Computed values

Q: What does r2SCAN ΔSCF give for a Ti atom (bonded to 1 H at 2.03 Å, 2 C at 2.10 to 2.11 Å and 2 Al at 2.80 to 2.96 Å; bonded to the added H; 4.1 Å into the electrode from the electrode's other outer plane) at interstitial H (4.1 Å into the electrode from the electrode's outer plane) in a stack of metal-insulator-metal stack (monoclinic HfO2(001), Ti3AlC(001) electrodes) (remark: atoms' shifts narrowly missed their lab check; one small model of the interface; the stack's own moments are left out)?
A: The E_B(Ti 2p, with defect) − E_B(Ti 2p, same atom without defect) is -0.03 eV.

Task: estimate the r2SCAN ΔSCF result for the Ti vacancy neighboring substitutional F on the O site in rutile O2Ti (charge -3, atom: Ti with 5 O at 1.78 to 2.10 Å and 1 F at 1.95 Å, 1.9 Å from the defect) (remark: such values missed their lab check, which had only other elements).
Answer: Ti 2p core-level shift (CLS) referenced to the ideal bulk crystal -0.11 eV, initial-state term of ΔE_B(Ti 2p) (defective minus perfect crystal) -0.23 eV and screening contribution to the Ti 2p binding-energy shift with respect to the pristine crystal 0.12 eV